scandium zirconate (Sc4Zr3O12) [P1]
functional: DFT-r2SCAN
remark: signs depend on the cell's orientation
piezoelectric strain coefficient (d31): -0.1 pC/N
piezoelectric strain coefficient (d32): 0.1 pC/N
piezoelectric strain coefficient (d33): 0.3 pC/N
piezoelectric strain coefficient (d34): -0.1 pC/N
piezoelectric strain coefficient (d35): -0.4 pC/N
piezoelectric strain coefficient (d36): 0.1 pC/N

Dy3CuGeS7 [P63]
functional: DFT-r2SCAN
remark: signs depend on the cell's orientation
piezoelectric strain coefficient (d14): 1.8 pC/N
piezoelectric strain coefficient (d15): 6.5 pC/N
piezoelectric strain coefficient (d31): 22.6 pC/N
piezoelectric strain coefficient (d33): -65.2 pC/N

Hf1 S1 Se1 [P3m1]
functional: r2SCAN+rVV10 and r2SCAN
remark: signs depend on the cell's orientation
piezoelectric strain coefficient (d15): -4.1 pC/N
piezoelectric strain coefficient (d22): -1.6 pC/N
piezoelectric strain coefficient (d31): -0.4 pC/N
piezoelectric strain coefficient (d33): -0.1 pC/N

lithium iron(III) pyrophosphate (LiFeP2O7) [P21]
functional: r2SCAN+U and HSE06
remark: signs depend on the cell's orientation
piezoelectric strain coefficient (d14): 3.0 pC/N
piezoelectric strain coefficient (d16): 3.2 pC/N
piezoelectric strain coefficient (d21): 2.2 pC/N
piezoelectric strain coefficient (d22): 0.4 pC/N
piezoelectric strain coefficient (d23): 1.1 pC/N
piezoelectric strain coefficient (d25): 2.1 pC/N

Cd1 Hg1 Te2 [P-4m2]
functional: r2SCAN+rVV10 and r2SCAN
remark: signs depend on the cell's orientation
piezoelectric strain coefficient (d15): -4.3 pC/N
piezoelectric strain coefficient (d31): -2.1 pC/N

Ca1 F8 Zn3 [Cm]
functional: DFT-r2SCAN
remark: signs depend on the cell's orientation
piezoelectric strain coefficient (d11): -4.3 pC/N
piezoelectric strain coefficient (d12): 1.3 pC/N
piezoelectric strain coefficient (d13): -1.2 pC/N
piezoelectric strain coefficient (d15): 3.2 pC/N
piezoelectric strain coefficient (d24): -4.6 pC/N
piezoelectric strain coefficient (d26): 1.6 pC/N

Mn1 Te5 Zn4 [Cm]
functional: r2SCAN+rVV10 and PBEsol+U
remark: signs depend on the cell's orientation
piezoelectric strain coefficient (d31): -0.4 pC/N
piezoelectric strain coefficient (d32): 1.0 pC/N
piezoelectric strain coefficient (d33): -0.5 pC/N
piezoelectric strain coefficient (d35): 0.7 pC/N

InAlAs2 [R3m]
functional: r2SCAN+rVV10 and r2SCAN
remark: signs depend on the cell's orientation
piezoelectric strain coefficient (d15): 1.2 pC/N
piezoelectric strain coefficient (d22): 0.3 pC/N
piezoelectric strain coefficient (d31): 0.1 pC/N
piezoelectric strain coefficient (d33): -0.2 pC/N

Bi5 Cu1 S8 [C2]
functional: DFT-r2SCAN
remark: signs depend on the cell's orientation
piezoelectric strain coefficient (d14): 1.3 pC/N
piezoelectric strain coefficient (d16): 9.6 pC/N
piezoelectric strain coefficient (d21): -24.9 pC/N
piezoelectric strain coefficient (d22): 47.6 pC/N
piezoelectric strain coefficient (d23): 20.6 pC/N
piezoelectric strain coefficient (d25): 2.0 pC/N

Ag2 Ba1 Se3 Si1 Te1 [P1]
functional: r2SCAN+rVV10 and r2SCAN
remark: signs depend on the cell's orientation
piezoelectric strain coefficient (d21): -4.6 pC/N
piezoelectric strain coefficient (d22): 6.7 pC/N
piezoelectric strain coefficient (d23): -0.3 pC/N
piezoelectric strain coefficient (d24): -1.8 pC/N
piezoelectric strain coefficient (d25): -2.3 pC/N
piezoelectric strain coefficient (d26): -8.3 pC/N

SrMnSeO6 [P312]
functional: r2SCAN+U and HSE06
remark: signs depend on the cell's orientation
piezoelectric strain coefficient (d14): -0.8 pC/N
piezoelectric strain coefficient (d22): -1.3 pC/N

Zn3Se2S [Cc]
functional: DFT-r2SCAN
remark: signs depend on the cell's orientation
piezoelectric strain coefficient (d11): 0.4 pC/N
piezoelectric strain coefficient (d12): -0.4 pC/N
piezoelectric strain coefficient (d13): 0.0 pC/N
piezoelectric strain coefficient (d15): 0.4 pC/N
piezoelectric strain coefficient (d24): 0.7 pC/N
piezoelectric strain coefficient (d26): -0.7 pC/N